* a-InGaZnO (In:Ga:Zn = 4:2:3), O atom (bonded to 2 In and 2 Zn; 3.75 Å from the defect) at interstitial H (charge -1; as a hydroxyl; nearest metals Ga at 2.4 Å, Zn at 2.5 Å, Ga at 2.8 Å, Ga at 2.9 Å and In at 3.0 Å): HSE06 on r²SCAN geometries (remark: such values missed their lab check; a learned potential made the glass; it may ionize in a larger cell; metals trap two of the electrons, and in HSE06 such forms are almost never as stable as charge +1; includes a lasting rearrangement of the glass) quadrupole coupling C_Q of ¹⁷O 2.39 MHz
* In-Ga-O in the amorphous phase (In:Ga at. ratio 1:1), O atom (bonded to 3 Ga; 3.03 Å from the defect) at an O vacancy holding one H (charge -1; as H on metal; the missing O was bonded to 3 In and 1 Ga; nearest metals Ga at 1.7 Å, In at 1.8 Å, In at 2.5 Å, Ga at 3.6 Å and Ga at 3.7 Å): r2SCAN (remark: such values missed their lab check; a learned potential made the glass; metals trap two of the electrons, and in HSE06 such forms are almost never as stable as charge +1) quadrupole coupling C_Q of ¹⁷O 5.60 MHz, field-gradient asymmetry η 0.49